Calculated properties

We ran GFN1-xTB (tight binding) on 3C-carborundum in #216 and found that its energy relative to the R3m structure is -18.94 meV/atom.